DFT results

When hexagonal Ti<sub>6</sub>NiIn<sub>2</sub> (P-62m, #189) is calculated with r2SCAN, the V<sub>zz</sub>(Ni) is 8.63 ×10²¹ V/m², the EFG asymmetry (Ni) is 0.04, the absolute value of the nuclear quadrupole coupling constant of nickel is 33.8 MHz, the Ni NQR frequency ν<sub>NQR</sub> (highest line) is 16.9 MHz, the V<sub>zz</sub>(In) is 16.5 ×10²¹ V/m² and the EFG asymmetry (In) is 0.03.
We ran r2SCAN on TaV2Ga (P4/mmm) and found that its V<sub>zz</sub>(Ta) is -19.7 ×10²¹ V/m², its EFG asymmetry (Ta) is 0.00, its absolute value of the nuclear quadrupole coupling constant of tantalum is 1514 MHz, its Ta NQR frequency ν<sub>NQR</sub> (highest line) is 324 MHz, its V<sub>zz</sub>(V) is -3.98 ×10²¹ V/m² and its EFG asymmetry (V) is 0.91.
When WLi2Br6 (R-3, #148) is calculated with r2SCAN+U+rVV10, the V<sub>zz</sub>(Br) is 25.5 ×10²¹ V/m², the EFG asymmetry (Br) is 0.24, the absolute value of the nuclear quadrupole coupling constant of bromine is 190 MHz and the Br NQR frequency ν<sub>NQR</sub> (highest line) is 96.0 MHz.
When orthorhombic Ca<sub>4</sub>SbS<sub>2</sub> (Cmcm, #63) is calculated with r2SCAN+rVV10, the V<sub>zz</sub>(Sb) is -15.1 ×10²¹ V/m², the EFG asymmetry (Sb) is 0.47, the absolute value of the nuclear quadrupole coupling constant of antimony is 198 MHz, the Sb NQR frequency ν<sub>NQR</sub> (highest line) is 57.1 MHz, the V<sub>zz</sub>(S) is 1.58 ×10²¹ V/m² and the EFG asymmetry (S) is 0.24.
When orthorhombic ZrMn<sub>5</sub>Al (Pnma, #62) is calculated with r2SCAN, the V<sub>zz</sub>(Zr) is -3.79 ×10²¹ V/m², the EFG asymmetry (Zr) is 0.50, the absolute value of the nuclear quadrupole coupling constant of zirconium is 16.1 MHz, the Zr NQR frequency ν<sub>NQR</sub> (highest line) is 4.63 MHz, the V<sub>zz</sub>(Al) is 0.97 ×10²¹ V/m² and the EFG asymmetry (Al) is 0.59.
We ran r2SCAN on orthorhombic Sc<sub>2</sub>Mg<sub>5</sub>Zr (Amm2, #38) and found that its V<sub>zz</sub>(Zr) is -4.07 ×10²¹ V/m², its EFG asymmetry (Zr) is 0.65, its absolute value of the nuclear quadrupole coupling constant of zirconium is 17.3 MHz and its Zr NQR frequency ν<sub>NQR</sub> (highest line) is 4.86 MHz.
When hexagonal WCo<sub>2</sub>RuP<sub>4</sub> (P-6m2, #187) is calculated with r2SCAN, the V<sub>zz</sub>(W) is -16.2 ×10²¹ V/m², the EFG asymmetry (W) is 0.00, the V<sub>zz</sub>(Co) is -0.25 ×10²¹ V/m², the EFG asymmetry (Co) is 0.00, the absolute value of the nuclear quadrupole coupling constant of cobalt is 2.52 MHz and the Co NQR frequency ν<sub>NQR</sub> (highest line) is 0.539 MHz.
When rhombohedral La<sub>7</sub>ZnCl<sub>12</sub> (R-3, #148) is calculated with r2SCAN+rVV10, the V<sub>zz</sub>(Zn) is 4.55 ×10²¹ V/m², the EFG asymmetry (Zn) is 0.00, the absolute value of the nuclear quadrupole coupling constant of zinc is 13.4 MHz and the Zn NQR frequency ν<sub>NQR</sub> (highest line) is 4.03 MHz.
We ran r2SCAN+rVV10 on monoclinic Rb<sub>3</sub>LaBi<sub>2</sub>Te<sub>6</sub> (C2/m, #12) and found that its V<sub>zz</sub>(La) is 3.16 ×10²¹ V/m², its EFG asymmetry (La) is 0.06, its absolute value of the nuclear quadrupole coupling constant of lanthanum is 15.7 MHz, its La NQR frequency ν<sub>NQR</sub> (highest line) is 3.37 MHz, its V<sub>zz</sub>(Bi) is -3.56 ×10²¹ V/m² and its EFG asymmetry (Bi) is 0.01.
When monoclinic PdInSn<sub>2</sub> (P2<sub>1</sub>/m, #11) is calculated with r2SCAN, the V<sub>zz</sub>(Pd) is -1.33 ×10²¹ V/m², the EFG asymmetry (Pd) is 0.74, the absolute value of the nuclear quadrupole coupling constant of palladium is 21.3 MHz, the Pd NQR frequency ν<sub>NQR</sub> (highest line) is 5.87 MHz, the V<sub>zz</sub>(In) is -8.94 ×10²¹ V/m² and the EFG asymmetry (In) is 0.97.
We ran r2SCAN+rVV10 on MnTaS4 (P2/m) and found that its V<sub>zz</sub>(Mn) is 2.69 ×10²¹ V/m², its EFG asymmetry (Mn) is 0.05, its absolute value of the nuclear quadrupole coupling constant of manganese is 21.4 MHz, its Mn NQR frequency ν<sub>NQR</sub> (highest line) is 6.43 MHz, its V<sub>zz</sub>(Ta) is 14.9 ×10²¹ V/m² and its EFG asymmetry (Ta) is 0.85.
We ran r2SCAN on Fe5Rh4Pd (P4/mmm) and found that its V<sub>zz</sub>(Pd) is 1.50 ×10²¹ V/m², its EFG asymmetry (Pd) is 0.00, its absolute value of the nuclear quadrupole coupling constant of palladium is 24.0 MHz and its Pd NQR frequency ν<sub>NQR</sub> (highest line) is 7.19 MHz.
We ran r2SCAN on YbMgPd (Pnma) and found that its V<sub>zz</sub>(Mg) is -0.48 ×10²¹ V/m², its EFG asymmetry (Mg) is 0.01, its absolute value of the nuclear quadrupole coupling constant of magnesium is 2.30 MHz, its Mg NQR frequency ν<sub>NQR</sub> (highest line) is 0.688 MHz, its V<sub>zz</sub>(Pd) is -4.94 ×10²¹ V/m² and its EFG asymmetry (Pd) is 0.59.
We ran r2SCAN on rhombohedral La<sub>3</sub>Ir<sub>8</sub>In (R3m, #160) and found that its V<sub>zz</sub>(In) is -1.46 ×10²¹ V/m², its EFG asymmetry (In) is 0.00, its absolute value of the nuclear quadrupole coupling constant of indium is 27.2 MHz and its In NQR frequency ν<sub>NQR</sub> (highest line) is 4.54 MHz.
We ran r2SCAN on monoclinic Ti<sub>2</sub>VMo<sub>6</sub> (C2/m, #12) and found that its V<sub>zz</sub>(Ti) is 0.93 ×10²¹ V/m², its EFG asymmetry (Ti) is 0.83, its absolute value of the nuclear quadrupole coupling constant of titanium is 5.57 MHz, its Ti NQR frequency ν<sub>NQR</sub> (highest line) is 1.11 MHz, its V<sub>zz</sub>(V) is 1.05 ×10²¹ V/m² and its EFG asymmetry (V) is 0.75.
When monoclinic ordered TlBa<sub>0.5</sub>Ca<sub>0.5</sub>Cl<sub>3</sub> (P2<sub>1</sub>/c, #14) is calculated with r2SCAN+rVV10, the V<sub>zz</sub>(Ca) is 0.42 ×10²¹ V/m², the EFG asymmetry (Ca) is 0.59, the absolute value of the nuclear quadrupole coupling constant of calcium is 0.418 MHz and the Ca NQR frequency ν<sub>NQR</sub> (highest line) is 0.086 MHz.